First-principles data

r2SCAN+rVV10 run on surface of dried amorphous SiO2, with exposed Si atoms under strain and 1.4 free OH per square nanometre, surface O atom (bonded to Si, and to Hf of the adsorbate; 0.2 Å below the adsorbate-free surface's top heavy atom; one of 2 alike) beside reacted HfF4 (split into F2Hf (on O) and 2 × F (on Si)), coverage 0.69 per nm² (remark: one small patch, and a learned potential made the glass; the surface is metastable, as it has a lower form; other products may be lower) finished: oxygen–silicon bond length = 1.60 Å, length of the O-Hf bond to the adsorbed species = 1.94 Å